[DFT (r2SCAN)] Sc8IrGa2 (C2/m): 44 component of the elastic stiffness tensor in Voigt notation = 51.6 GPa, 55 component of the elastic stiffness tensor in Voigt notation = 29.4 GPa, 66 component of the elastic stiffness tensor in Voigt notation = 50.7 GPa, 15 component of the elastic stiffness tensor in Voigt notation = -6.7 GPa, 25 component of the elastic stiffness tensor in Voigt notation = 0.4 GPa, 35 component of the elastic stiffness tensor in Voigt notation = 7.3 GPa
[DFT (r2SCAN)] NiPd3 (Cmcm): d(log moment)/d(log volume) = 0.22, bulk modulus = 176 GPa